NH$_{2}$* + O* → NH* + OH* on Al-terminated Al$_{3}$Ti(110) / r2SCAN+rVV10//rev-vdW-DF2 (remark: not checked against measurements) / reaction energy (each species adsorbed separately): 0.58 eV
low-density a-InGaZnO$_{4}$ (ρ = 5.24 g/cm³), O atom (bonded to 1 In, 1 Ga and 2 Zn; to 1 In, 1 Ga and 1 Zn without the defect; 3.05 Å from the defect) at an O vacancy (charge 0; the missing O was bonded to 1 In and 2 Zn; nearest metals Zn at 1.6 Å, In at 1.8 Å, Zn at 2.1 Å, Zn at 3.8 Å and In at 4.0 Å) / r2SCAN (remark: such values missed their lab check; a learned potential made the glass) / quadrupole coupling C_Q of ¹⁷O: -3.89 MHz / field-gradient asymmetry η: 0.40